1. aqueous cleavage of the Si-H bond of SiH2(CH3)-H (a cluster model of hydrogen-rich SiC or SiCO) by F⁻, 1 M etchant, 3 more waters treated explicitly, associative channel: ωB97M-V/SMD//B3LYP-D4 (remark: this method missed its lab check) largest free energy barrier at 25 °C measured from the reactants or any preceding minimum 108.9 kJ/mol, log10 of the reaction rate per bond in 1/s from the Eyring equation at 25 °C with 1 M etchant -6.3, log10 of the bimolecular Eyring rate constant per bond (L mol⁻¹ s⁻¹, 25 °C, dilute limit) -6.3
2. reaction Al(N(CH3)3)* → Al* + N(CH3)3* on Al/Cu-terminated θ-CuAl2(101): rev-vdW-DF2 (remark: this method puts whole depositions too far uphill) reaction energy with each species adsorbed separately 0.11 eV
3. amorphous SiOₓ with x = 1.5 (modelled as Si44O66), one N2 molecule, at one cell's bottleneck, in a ring of 6 Si and 6 O atoms, centred 1.96 Å from the nearest atom of the undisturbed glass, closest contact N to O 2.44 Å: rev-vdW-DF2 on r2SCAN+rVV10 geometries (remark: not checked against measurements; the glass is a bond-switching model) activation energy for permeation, from the gas phase to the top of the easiest path through the glass 1.69 eV, energy barrier for diffusion along the easiest path through the glass (highest point minus lowest-energy site) 2.01 eV
4. amorphous Ga-Zn-O with Ga:Zn = 5:1, O atom (bonded to 2 Ga and 1 Zn; 3.22 Å from the defect) at interstitial H (charge -1; as a hydroxyl; nearest metals Ga at 2.5 Å, Zn at 2.5 Å, Ga at 2.6 Å, Ga at 2.7 Å and Ga at 2.9 Å): r2SCAN (remark: not checked against measurements; a learned potential made the glass; metals trap two of the electrons; without the cell's charged background, about 0.2 eV higher per unit of positive charge; with the core hole its sign may differ) initial-state O 1s core-level binding energy shift relative to the O average in the defect-free film 0.01 eV, O 1s binding energy shift in the initial-state approximation, relative to the same atom without the defect -0.06 eV
5. non-crystalline In–Ga–Zn oxide with [In]:[Ga]:[Zn] = 5:1:6, O atom (of a hydroxyl; neighbours In at 2.18 Å (which has 5 O), In at 2.26 Å (6 O), In at 2.26 Å (6 O); H at 1.032 Å; 1.03 Å from the defect) at interstitial H (charge +1; as a hydroxyl; nearest metals In at 2.4 Å, Zn at 2.5 Å, In at 2.6 Å, In at 2.7 Å and In at 3.0 Å), smeared by 1 eV, energy axis anchored to the peak position measured for ZnO: r2SCAN with half a core hole (remark: such values missed their lab check; a learned potential made the glass) leading-edge position of the O K-edge XAS at σ_abs = 0.25 Mb 532.36 eV, center of gravity of the O K-edge absorption from 528 to 548 eV 540.16 eV, O K-edge XAS peak position (1st of 3 peaks) 533.5 eV, hν at the 2nd of 3 O K-edge absorption maxima 535.7 eV, oxygen K-edge NEXAFS peak position (3rd peak out of 3) 542.1 eV
6. the reaction cod* + O* → cyclo[CCH2CH2CHCHCH2CH2CH]* + OH* on Ir(100), cod: 1,5-cyclooctadiene: harmonic transition-state theory on rev-vdW-DF2 (remark: this method missed its lab check on barriers) log10 k_fwd (s⁻¹ per site, unit coverages) at 200 °C 6.1, log10 k_fwd (s⁻¹ per site, unit coverages) at 300 °C 7.2, log10 k_fwd (s⁻¹ per site, unit coverages) at 400 °C 8.1, log10 kb (s⁻¹ per site, unit coverages) at 300 °C 4.7
7. gaseous GeH2(C2H4), name: (ethylene)dihydridogermanium: binary-encounter-Bethe (BEB) theory on G0W0 levels//ωB97X-D3(BJ) (remark: this method missed its lab check) peak value of the total electron ionisation cross-section Q_ion 10.9 Å²
8. reaction Rh(EtCp)(cod)* → Rh(cyclo[CCH2CH2CHCHCH2CH2CH])(EtCp)* + H* on Rh(211) precovered with 1.1 (EtCp) per nm², 1.78 nm² cell, cod: 1,5-cyclooctadiene: r2SCAN+rVV10//rev-vdW-DF2 (remark: the same calculation in rev-vdW-DF2 missed its lab check on clean surfaces' barriers; DFT didn't follow the whole path; the slab's lower magnetic state isn't used; it binds differently on the clean surface) change in transition-state energy from the clean surface, with both energies relative to the gas 0.51 eV
9. α-cristobalite SiO2(101) with a single-silanol density of 4.9 nm⁻², reaction Si-O-H* + AlMe3 → Si-O-AlMe2* + CH4 (next cycle's ligand exchange; following O-H* + SiCl4 → O-SiCl3* + HCl and then O-SiCl3* + H2O → O-SiCl2(OH)* + HCl and then O-SiCl2(OH)* + H2O → O-SiCl(OH)2* + HCl and then O-SiCl(OH)2* + H2O → O-Si(OH)3* + HCl; the grafted Si is bonded to one O of the surface), calculated in a cell of 1.63 square nanometers: HSE06-D3(BJ)//r2SCAN+rVV10 with a CCSD(T) cluster correction (remark: r2SCAN+rVV10 missed its lab check on barriers) activation energy from the adsorbed state 0.67 eV, ΔETS (vs. separated reactants) -0.54 eV, reverse energy barrier from the product state before desorption 1.76 eV
10. interfacial O-vacancy–NH complex at the orthorhombic Hf0.5Zr0.5O2(100)/amorphous Al2O3 interface, 0.0 Å deep in a-Al2O3, measured from interface 1: HISS (remark: one site in one model; the passivant doesn't stay bonded at the defect; the same calculation in HSE06 missed its lab check) thermodynamic transition level (+4/+3) with respect to the valence band maximum of orthorhombic Hf0.5Zr0.5O2 2.00 eV, thermodynamic transition level (+3/+2) with respect to the valence band maximum of orthorhombic Hf0.5Zr0.5O2 2.39 eV, thermodynamic transition level (+2/0) with respect to the valence band maximum of orthorhombic Hf0.5Zr0.5O2 2.53 eV
11. self-trapped holes (a peroxide at charge +2) in amorphous In-Ga-Zn oxide (In:Ga:Zn = 4:1:1), on atoms within a few Å of an O site at the top of the valence band, originally bonded to Ga at 1.83 Å, Zn at 1.94 Å, Zn at 2.10 Å, In at 2.17 Å, Fermi level at the conduction band minimum, against the perfect film: r2SCAN (remark: a learned potential made the glass; not checked against measurements, and a related check on crystals missed; a single hole may be bound too weakly; one site in one model; the holes would rather be in the valence band) formation energy in charge state +1 1.32 eV
12. O-site N near the a-HfO2/a-SiO2 interface, layer: amorphous HfO2, distance from interface 1: 1.3 Å, bonded atoms: 3 Hf: HISS (remark: one site in one model; includes a wider rearrangement of the stack; not converged with the cell's size; the same calculation in HSE06 missed its lab check) disproportionation energy U_eff for 2 D^q → D^(q+1) + D^(q−1), q = +1 -0.70 eV, disproportionation energy U_eff for 2 D^q → D^(q+1) + D^(q−1), q = 0 0.24 eV
13. (0001) face of ruthenium with 25% of its hcp hollows filled by oxygen in a 2×2 superstructure, Cl atom (bonded to S; one of 2 alike) of intact adsorbed SOCl2, at a coverage of 0.99/nm²: RPBE ΔSCF on r2SCAN+rVV10 geometries (remark: not checked against measurements; at best metastable, as a reacted form is lower) Cl 2p3/2 binding energy shift relative to Cl bonded to S in gas-phase SOCl2 (work function of the adsorbate-free surface added) -3.03 eV
14. aqueous cleavage of the Si-O bond of Si(OSiH3)2(CH3)-OSiH3 (a cluster model of a low-k organosilicate) by water (helped by F⁻), 1 M etchant, 3 more waters treated explicitly, associative channel: LC-ωPBE-D3(BJ)/SMD//B3LYP-D4 (remark: this method missed its lab check) G(first intermediate, adduct) − G(separated reactants) at 25 °C 66.8 kJ/mol, Gibbs free energy of TS2 (2 H transfers) relative to the separated reactants at 25 °C 93.7 kJ/mol, relative Gibbs energy of the adduct INT2 (25 °C, separated reactants as zero) 82.7 kJ/mol, Gibbs energy of the third activated complex (breaking of the Si-O bond and transfer of H) minus that of the separated reactants at 25 °C 84.0 kJ/mol
15. a-InGaZnO4 model prepared by cooling at 3 K/ps, O atom (bonded to 1 Ga and 3 Zn at 1.82 to 2.11 Å), quenched structure 6, no defects: r2SCAN (remark: such values missed their lab check; a learned potential made the glass; the sign means little, as η is near 1) ¹⁷O quadrupolar coupling constant C_Q -2.42 MHz, electric field gradient asymmetry parameter 0.95
16. amorphous Ga-Zn-O with Ga:Zn = 1:5, Zn atom (bonded to 4 O; 2.42 Å from the defect) at interstitial H (charge -1; as a hydroxyl; nearest metals Zn at 2.4 Å, Zn at 2.4 Å, Zn at 2.5 Å, Ga at 2.6 Å and Zn at 2.8 Å): r2SCAN (remark: not checked against measurements; a learned potential made the glass; metals trap two of the electrons, and in HSE06 such forms are almost never as stable as charge +1; without the cell's charged background, about 0.2 eV higher per unit of positive charge; with the core hole its sign may differ) initial-state Zn 1s core-level binding energy shift relative to the Zn average in the defect-free film 0.12 eV, Zn 1s binding energy shift in the initial-state approximation, relative to the same atom without the defect -0.32 eV
17. amorphous In-Zn oxide (In:Zn = 5:1), O atom (neighbours Zn at 1.92 Å (which has 4 O), In at 2.05 Å (5 O), In at 2.12 Å (5 O); 2.47 Å from the defect) at an O vacancy (charge +2; the missing O was bonded to 3 In; nearest metals In at 2.2 Å, In at 2.4 Å, In at 2.7 Å, Zn at 2.9 Å and In at 3.4 Å): HSE06 on r2SCAN geometries (remark: such values missed their lab check; a learned potential made the glass; the sign means little, as η is near 1) ¹⁷O quadrupolar coupling constant C_Q 2.96 MHz, electric field gradient asymmetry parameter 0.89
18. single tin adatom at a close-packed step of Ta(110): transition-state theory on PBEsol (remark: the same calculation in r2SCAN+rVV10 missed its lab check on barriers) on-terrace surface-diffusion hopping rate per path at 25 °C 7.8e+07 s⁻¹, on-terrace surface-diffusion hopping rate per path at 100 °C 5.6e+08 s⁻¹, on-terrace surface-diffusion hopping rate per path at 250 °C 5.2e+09 s⁻¹, on-terrace surface-diffusion hopping rate per path at 400 °C 1.8e+10 s⁻¹
19. hexagonal La2O3 (#164), chromium dopant on a lanthanum site, net charge +3 e: r2SCAN (remark: such values missed their lab check, which had only other elements) initial-state La 3d BE shift vs. the perfect crystal (avg. of 2 atoms, 3.5 Å from defect center) 0.41 eV, La 3d EB(defective) − EB(pristine) in the initial-state picture for an atom 3.6 Å from the defect centre 0.45 eV, initial-state La 3d BE shift vs. the perfect crystal (avg. of 3 atoms, 4.0 Å from defect center) 0.38 eV, initial-state ΔEB(La 3d), defective minus perfect crystal, for a single atom 4.1 Å from the defect centre (lower signed value of 2 site types there) 0.32 eV, initial-state La 3d core-level binding energy shift relative to the pristine crystal for an atom 4.1 Å from the defect center (higher value of 2 inequivalent site types at that distance) 0.38 eV
20. zb-AlN:Li,Hf with Li on 12.5% and Hf on 25% of cation sites, 0 GPa, Al30Hf12Li6N48 quasirandom supercell, single configuration: LDA (remark: not checked against measurements) cell parameter a 4.501 Å
21. beta-Ga2O3 (#12), defect pair of a titanium dopant on a gallium site and an oxygen interstitial, charge +1, on the Ga site with 6 O at 1.94 to 2.07 Å and the O site with 3 Ga at 1.84 to 1.94 Å, atom: O with 1 O at 1.50 Å, 1 Ti at 2.00 Å and 1 Ga at 2.08 Å, part of the defect: r2SCAN ΔSCF (remark: such values missed their lab check) O 1s core-level binding energy shift relative to the average over O sites in the perfect crystal 2.06 eV, initial-state contribution to the O 1s core-level shift relative to the average over O sites in the perfect crystal 2.52 eV, core-hole screening component of the O 1s XPS chemical shift with respect to the mean over oxygen sites in the defect-free crystal -0.46 eV
22. (100)-oriented Si0.5Ge0.5 with a 2×1 surface whose dimer atoms each carry one H, etch step (*GeH)(*Si)2Si(OH) + H2O(g) → (*Si)2Si(OH)2 + *GeH2 (H2O breaking the Si-Ge dimer bond), Si site with initial bond lengths Si–O 1.66 Å, Si–Si 2.35 and 2.36 Å, Si–Ge 2.47 Å, cleavage of the 2.47 Å bond, 1.22 nm² surface cell: r2SCAN+rVV10 (remark: one random arrangement of the alloy) barrier ZPE correction (referenced to the adsorbed initial state) -0.01 eV
23. bare Ag(111) substrate, ordered monolayer of the phosphonic acid C10H6F17O3P (R-PO(OH)2 → RPO3* + H2, R = 1H,1H,2H,2H-perfluorodecyl), Γ = 3.47 molecules nm⁻², 1/cell: rev-vdW-DF2 (remark: not checked against measurements) per-molecule reaction energy ΔEr (from the uncoated surface and gaseous reactant, ΔEr < 0 favorable) -0.54 eV, monolayer formation energy per unit area from the uncoated surface and the gas (negative if favourable) -1.9 eV/nm², Φ_bare 4.76 eV
24. adsorbate-free Co(0001), surface Co atom (bonded to 9 Co, and to 2 C of the adsorbate; 0.1 Å above the adsorbate-free surface's top heavy atom; one of 3 alike) beside intact adsorbed thiophene, at a coverage of 1.19/nm²: r2SCAN on r2SCAN+rVV10 geometries (remark: at best metastable, as a reacted form is lower) Co Bader charge (ground state) 0.09 e, Bader charge on core-ionised Co, counting the hole's positive charge -0.01 e, local spin moment ms(Co) in the ground state 1.46 Bohr magnetons, m_spin at the Co site (core hole present) 0.32 Bohr magnetons, spread of initial-state Co 2p3/2 binding-energy shifts over like sites (maximum minus minimum) 0.16 eV
25. initially bare rutile SnO2(110), after replacing 4.7 O per nm² by 2 F each, 1.29 nm² cell: HSE06//r2SCAN+rVV10 (remark: sensitive to the slab's thickness) change in the vacuum level from the unmodified surface, with potentials aligned deep in the slab 1.67 eV
26. amorphous In-Zn-O with In:Zn = 1:5, Zn atom (bonded to 4 O; 2.58 Å from the defect) at interstitial H (charge +1; as a hydroxyl; nearest metals Zn at 2.2 Å, Zn at 2.3 Å, Zn at 2.4 Å, Zn at 2.5 Å and Zn at 2.6 Å): r2SCAN (remark: such values missed their lab check; a learned potential made the glass) C_Q (e²qQ/h) of ⁶⁷Zn 12.5 MHz, electric field gradient asymmetry parameter 0.65
27. dissociation of adsorbed CH2C(C)CH2 into adsorbed CH2C(C)CH and H on the Al/Ru-terminated RuAl(110) surface: RPBE//rev-vdW-DF2 activation barrier relative to the adsorbed reactant 0.75 eV
28. excess fluorine atom in a-W2C, one simulation cell, preferred (lowest-energy) site, with W at 2.01 Å, W at 2.16 Å and C at 2.45 Å, ZPE neglected: r2SCAN (remark: not checked against measurements; a most stable site has a host atom moved to another place, and a lower one may have been missed; a learned potential made the glass) solution energy per atom at the most stable site relative to F2 gas -2.12 eV
29. initially clean Al(100) after adsorption of 12.6 N atoms per nm², removal of one surface atom as Al(g), simulation cell with a 1.27 nm² cross-section parallel to the surface: r2SCAN+rVV10 (remark: not checked against measurements; a rebuilt layer, which a real surface needn't reach; an upper bound) removal energy at the easiest site found, with any ligands taken from the surface 3.71 eV
30. non-crystalline In–Ga–Zn oxide with [In]:[Ga]:[Zn] = 10:1:1, In atom (bonded to 5 O; 3.92 Å from the defect) at an O vacancy (charge +2; the missing O was bonded to 4 In; nearest metals In at 2.1 Å, In at 2.4 Å, In at 2.4 Å, In at 2.7 Å and In at 3.6 Å): HSE06 on r2SCAN geometries (remark: such values missed their lab check, which had only other elements; a learned potential made the glass; the sign means little, as η is near 1) QCC C_Q for In-115 210 MHz
31. HfO2 in the antipolar Pbca structure, dual-substituted on the cation sublattice with 3.12% Ba and 3.12% Mo, 0 GPa, Hf30BaMoO64 quasirandom supercell, single configuration: PBEsol (remark: not checked against measurements) energy difference from the polar Pca2_1 phase, E − E(Pca2_1) -19.4 meV per formula unit
32. amorphous In-Ga-Zn oxide (In:Ga:Zn = 1:3:6), 21 Ga atoms, defect-free, quenched sample 8: HSE06 on r2SCAN geometries (remark: such values missed their lab check; a learned potential made the glass) average magnitude of the ⁷¹Ga quadrupole coupling constant C_Q over all Ga atoms 14.6 MHz, average magnitude of C_Q(⁷¹Ga) for the 20 Ga atoms bonded to 4 O 14.4 MHz